- amorphous In-Ga-Zn-O (In:Ga:Zn = 5:1:6), Zn atom (with a share of the trapped electrons; neighbours O at 1.99, 2.06 and 2.17 Å; nearest metal Zn at 2.43 Å; 1.6 Å from the defect) at an O vacancy with one H 2.4 Å away (charge -1; as H on metal; the missing O was bonded to 1 In and 2 Zn; the metals nearest to the vacant site are Zn at 1.5 Å, Zn at 1.6 Å, In at 2.4 Å, Zn at 2.8 Å and Zn at 2.9 Å): r²SCAN (remark: such values missed their lab check; a learned potential made the glass; it may ionize in a larger cell; metals trap two of the electrons, and in HSE06 such forms are almost never as stable as charge +1) zinc-67 quadrupolar coupling C_Q -23.1 MHz, quadrupole asymmetry parameter η 0.58
- amorphous In-Ga-Zn oxide (In:Ga:Zn = 1:2:1), Zn atom (bonded to 5 O; to 4 O without the defect; 2.61 Å from the defect) at interstitial H (charge -1; as a hydroxyl; nearest metals In at 2.5 Å, Zn at 2.6 Å, In at 2.7 Å, In at 2.7 Å and Zn at 2.8 Å): HSE06 on r2SCAN geometries (remark: such values missed their lab check; a learned potential made the glass; it may ionize in a larger cell; metals trap two of the electrons, and in HSE06 such forms are almost never as stable as charge +1; includes a lasting rearrangement of the glass; the sign means little, as η is near 1) zinc-67 quadrupolar coupling C_Q -15.9 MHz
- In-Zn-O in the amorphous phase (In:Zn at. ratio 1:2), Zn atom (bonded to 4 O and 1 H; to 4 O without the defect; 1.70 Å from the defect) at an O vacancy holding one H (charge -1; as H on metal; the missing O was bonded to 4 Zn; nearest metals Zn at 1.6 Å, Zn at 1.6 Å, Zn at 1.8 Å, Zn at 2.1 Å and Zn at 3.3 Å): HSE06 on r2SCAN geometries (remark: such values missed their lab check; a learned potential made the glass; it may ionize in a larger cell; metals trap two of the electrons, and in HSE06 such forms are almost never as stable as charge +1) zinc-67 quadrupolar coupling C_Q 21.0 MHz
- amorphous In-Ga-Zn oxide (In:Ga:Zn = 2:1:2), Zn atom (bonded to 4 O; 2.43 Å from the defect) at interstitial H (charge -1; as a hydroxyl; nearest metals Zn at 2.4 Å, Zn at 2.5 Å, In at 2.7 Å, In at 2.9 Å and In at 3.0 Å): HSE06 on r2SCAN geometries (remark: such values missed their lab check; a learned potential made the glass; it may ionize in a larger cell; metals trap two of the electrons, and in HSE06 such forms are almost never as stable as charge +1; includes a lasting rearrangement of the glass) zinc-67 quadrupolar coupling C_Q 18.4 MHz
- Ga-Zn-O in the amorphous phase (Ga:Zn at. ratio 2:1), Zn atom (bonded to 4 O at 1.90 to 2.04 Å), defect-free, quenched sample 7: r²SCAN (remark: such values missed their lab check; a learned potential made the glass) zinc-67 quadrupolar coupling C_Q 24.8 MHz, quadrupole asymmetry parameter η 0.06
- amorphous In-Ga-Zn oxide (In:Ga:Zn = 1:3:2), Zn atom (bonded to 4 O; 3.97 Å from the defect) at interstitial H (charge -1; as H on metal; nearest metals In at 1.8 Å, In at 2.3 Å, Ga at 2.4 Å, Ga at 2.7 Å and Ga at 3.1 Å): r²SCAN (remark: such values missed their lab check; a learned potential made the glass; usually not the lowest form at this charge; includes a lasting rearrangement of the glass) zinc-67 quadrupolar coupling C_Q 22.0 MHz, quadrupole asymmetry parameter η 0.50
- amorphous In-Ga-Zn-O (In:Ga:Zn = 1:3:6), Zn atom (bonded to 4 O; to 5 O without the defect; 2.53 Å from the defect) at an O vacancy (charge +2; the missing O was bonded to 1 Ga and 3 Zn; nearest metals Zn at 2.3 Å, Zn at 2.5 Å, Zn at 2.6 Å, Ga at 2.8 Å and Zn at 3.2 Å): r²SCAN (remark: such values missed their lab check; a learned potential made the glass; includes a lasting rearrangement of the glass) zinc-67 quadrupolar coupling C_Q -14.9 MHz, quadrupole asymmetry parameter η 0.78
- amorphous In-Ga-Zn-O (In:Ga:Zn = 1:1:4), Zn atom (bonded to 4 O at 1.92 to 2.05 Å) (the higher in coupling of 2 such), defect-free, quenched sample 5: HSE06 on r2SCAN geometries (remark: such values missed their lab check; a learned potential made the glass) zinc-67 quadrupolar coupling C_Q 13.9 MHz